Task: estimate the RPBE result for Y at the Σ7 (21-30)[0001] symmetric tilt grain boundary in hcp Ru (one solute atom per 0.61 nm²) (remark: the same calculation in r2SCAN missed its lab check).
Answer: min E_seg vs. substitutional solute in bulk Ru (E_seg < 0: segregation favored) -3.10 eV

Q: What does DFT (PBEsol) give for tin at the coincidence-lattice interface of ruthenium (0001) with the titanium-terminated (111) face of TiN (area per solute 1.01 nm², supercell with 16:13 surface cells, rotation angle 13.9°, in-plane strains in TiN of 0.3% and 0.3%) (remark: not checked against measurements; an idealized interface, with no sites tried inside the TiN)?
A: The min E_seg vs. substitutional solute in bulk Ru (E_seg < 0: segregation favored) is -0.87 eV.